With HSE06, we obtain for CsRb<sub>3</sub>Te<sub>2</sub> [#115] (remark: without LO-TO splitting) a highest-frequency Γ mode without LO–TO splitting of 84 cm⁻¹.
With PBEsol, we obtain for InGaPSb [#25] (remark: without LO-TO splitting) a highest-frequency Γ mode without LO–TO splitting of 299 cm⁻¹.
With PBEsol+D3, we obtain for the indium gallium aluminum antimonide InGaAl₂Sb₄ [No. 115] (at 3 GPa) (remark: without LO-TO splitting) a highest-frequency Γ mode without LO–TO splitting of 351 cm⁻¹.
Calculations on CrAl [#221] with BEEF-vdW (remark: not the ground state; without LO-TO splitting) yield a highest-frequency Γ mode without LO–TO splitting of 322 cm⁻¹.
With r2SCAN, we obtain for Hf<sub>2</sub>GaSb<sub>3</sub> [#115] (at 3 GPa) (remark: without LO-TO splitting) a highest-frequency Γ mode without LO–TO splitting of 205 cm⁻¹.
With HSE06+D3(BJ), we obtain for NbSn<sub>3</sub>S<sub>8</sub> [#164] (at 2 GPa) (remark: without LO-TO splitting) a highest-frequency Γ mode without LO–TO splitting of 365 cm⁻¹.
Calculations on TiAu<sub>2</sub> [#139] (+0.8% uniaxial strain parallel to [100]) with PBEsol (remark: without LO-TO splitting) yield a highest-frequency Γ mode without LO–TO splitting of 228 cm⁻¹.
With PBEsol, we obtain for dhcp Pd (remark: without LO-TO splitting) a highest-frequency Γ mode without LO–TO splitting of 230 cm⁻¹.
Calculations on Cd2HgSSe2 [P3m1] with Stillinger-Weber (force field) (remark: without LO-TO splitting) yield a highest-frequency Γ mode without LO–TO splitting of 354 cm⁻¹.
With PET-MAD-S 1.6 (machine-learned potential), we obtain for BaYPd<sub>2</sub>Ga<sub>2</sub> [#164] (remark: without LO-TO splitting) a highest-frequency Γ mode without LO–TO splitting of 187 cm⁻¹.
Calculations on MgLa<sub>2</sub>ZrO<sub>6</sub> [#148] with MACE-MPA-0 (machine-learned potential) (remark: without LO-TO splitting) yield a highest-frequency Γ mode without LO–TO splitting of 669 cm⁻¹.
With PBEsol, we obtain for chalcopyrite BeSiN<sub>2</sub> (remark: without LO-TO splitting) a highest-frequency Γ mode without LO–TO splitting of 880 cm⁻¹.